Calculated properties

At the PBEsol on r²SCAN geometries level, Ni migration by the vacancy mechanism in MoSi2 (I4/mmm) (on Si's site, paired with a vacancy of Si) (remark: not checked against measurements; activation energies built on it missed their lab check) shows a migration barrier (within the (001) plane) of 0.30 eV, a upper bound on the migration barrier (in all three dimensions) of 2.12 eV and a top of the highest hop in which the guest moves (above the lowest guest-vacancy pair) of 0.18 eV.
According to r2SCAN meta-GGA, vacancy-assisted Ag migration in hexagonal Ti$_5$Si$_3$ (P6$_3$/mcm, #193) (on Ti's site, paired with a vacancy of Ti) (remark: not checked against measurements; activation energies built on it missed their lab check) has a migration barrier (along [001]) of 2.80 eV, a upper bound on the migration barrier (in all three dimensions) of 3.22 eV and a top of the highest hop in which the guest moves (above the lowest guest-vacancy pair) of 1.35 eV.